Computed values

crystal & space group & case & theory & theoretical E$_{g}$ [eV] \\
\hline
Sc6Zr2O & C2/m & (100) surface, 17.4 Å film & DFT (LDA) & 0.00 \\
Mg$_{2}$PtS$_{4}$ & Imma & - & DFT-HSE06 & 1.03 \\